Computed values

AlCl3 adsorbed on TiN(111), with a full layer of O in the places of the next N, and H on one O in three, coverage 1.08 per nm², intact
functional: vdW-DF2
remark: an idealized termination
minimum Al-O distance between adsorbate Al and surface O: 1.85 angstrom

perovskite CaTiO3 with 6 Y for Ca and 6 Al for Ti in 8 formula units, one quasi-random cell, stress-free, space group Pm
functional: GGA-PBEsol
remark: not checked against measurements
lowest Γ-point optical phonon frequency (40-atom cell, no LO-TO splitting): 96 cm-1
highest zone-centre optical phonon frequency in the 40-atom cell without LO-TO splitting: 773 cm-1

gaseous Hf(SiMe3)(OMe)2, name: dimethoxo(trimethylsilyl)hafnium
functional: ωB97M-V//ωB97X-D3(BJ)
remark: not checked against measurements
adiabatic ionization energy (AIE): 5.63 eV

aqueous cleavage of the Ti-N bond of Ti(NH2)3-NHTi(NH2)3 (a cluster model of a nitrogen-rich nitride of Ti) by F⁻, 3 extra explicit H2O, [etchant] = 1 M, incoming ligand coordinates to the metal first
functional: LC-ωPBE-D3(BJ)/SMD//B3LYP-D4
remark: this method missed its lab check; no saddle was found, so a constrained structure stands in for it; includes the metal's uptake of water; the metal may hold too few waters; forms with a further bridge, which can be much lower, were left out
ΔG_TS2 relative to the free reactants (Ti-N breaking, T = 25 °C): -282.6 kJ/mol

indium-doped HfO2, monoclinic P21/c polymorph, 6.25% cation-site substitution, 1.56% of O sites vacant as compensation, polar-phase (111) in-plane lattice, ε∥ = -2%, this phase in its lowest-energy epitaxial orientation, single quasirandom Hf30In2O63 supercell
functional: r2SCAN+rVV10
remark: the monoclinic phase is strongly distorted
mean Bader charge on In atoms: 2.00 e
mean Bader charge on Hf atoms: 2.72 e
mean Bader charge on O atoms: -1.36 e

gaseous InH2(NEtMe), name: (ethylmethylamido)dihydridoindium
functional: binary-encounter-Bethe (BEB) theory on Hartree-Fock orbitals with an ωB97M-V threshold
remark: not checked against measurements
peak electron-impact TICS: 15.4 Å²
electron energy E_max at peak ionization cross section: 75 eV

(110) facet of MgF2, reaction Mg(PMe3)* + 2 F* → Mg vacancy + MgF2(PMe3)(g) at a top Mg atom (originally bonded to 5 F), 1.58 nm^2 surface supercell
functional: HSE06-D3(BJ)//r2SCAN+rVV10
remark: not checked against measurements
ΔE_des of the etch product: 6.34 eV

amorphous InGaZnO4 (cooled at 270 K/ps), O atom (bonded to 1 In, 2 Ga and 1 Zn; 2.90 Å from the defect) at an O vacancy (charge 0; the missing O was bonded to 2 In and 1 Ga; nearest metals Ga at 1.7 Å, In at 2.0 Å, In at 2.5 Å, Zn at 2.9 Å and In at 3.0 Å)
functional: r²SCAN
remark: such values missed their lab check; a learned potential made the glass
nuclear quadrupole coupling constant C_Q of ¹⁷O: 3.00 MHz
ηQ: 0.71